The (V_Si–Ge_Si) defect complex in c-Si (charge -1, spin 3/2, about C3v symmetry, nucleus: Si with 4 Si at 2.36 to 2.37 Å, 2.36 Å from the atom with the most spin, mean of 6 alike) was studied in r2SCAN on HSE06 geometries (remark: the ground state is unsure), where its atomic spin population (Voronoi partitioning) equals 0.038 electrons.
Within ωB97M-V/C-PCM//B3LYP-D4, Y silicate Y-O scission by H₂O₂(aq) (cluster model Y(OH)₂(H₂O)-OSi(OH)₃, no O-O scission) (3 further explicit waters, etchant at 1 mol/L, a path on which the metal first binds the new group) (remark: this method missed its lab check; includes the metal's uptake of water; the metal may hold too few waters; forms with a further bridge, which can be much lower, were left out) is found to have a Gibbs energy change ΔG for forming the prereaction complex from the separated reactants at 25 °C of -88.7 kJ mol⁻¹, a ΔG‡(TS1) vs. separated reactants (Y–O formation, 25 °C) of -50.8 kJ mol⁻¹, a relative free energy ΔG of IM1 at 25 °C (bond still intact, new ligand other than water at the metal centre, separated reactants taken as zero) of -75.3 kJ mol⁻¹, a ΔG(separated reactants → TS2) at 25 °C with 2 H transfers in TS2 of -59.5 kJ mol⁻¹, a free energy of intermediate 2, with the bond unbroken and a new non-aqua ligand on the metal centre, relative to the isolated reactants at 25 °C of -99.7 kJ mol⁻¹ and a Gibbs energy ΔG of transition state 3 (involving 2 hydrogen transfers) at 25 °C referenced to the reactants at infinite separation of -72.7 kJ mol⁻¹.
the gas-phase dissociative ionization e⁻ + InH2(hmds) → InH(hmds)⁺ + H + 2 e⁻ (hmds: bis(trimethylsilyl)amido) was studied in PBE0-D3(BJ)//ωB97X-D3(BJ) (remark: not checked against measurements), where its E_th (thermochemical, 0 K) equals 8.71 eV.
polar orthorhombic (Pca21) Hf0.25Zr0.75O2 with Gd on 12.5% of the cation sites and compensating vacancies on 3.12% of the O sites (stress-free, one quasi-random Zr21Hf7Gd4O62 cell) was studied in r2SCAN+rVV10 (remark: not checked against measurements; the polar phase is strongly distorted; a more distorted form of the stress-free polar phase is lower), where its ε_∞ (mean) equals 4.84.